Calculated properties

## TaW7 [P4/mmm, No. 123]
EAM (force field) results
cell volume per atom: 16 Å³ per atom

## Nb5WC3N3 [P3m1, No. 156]
r²SCAN results
cell volume per atom: 11 Å³ per atom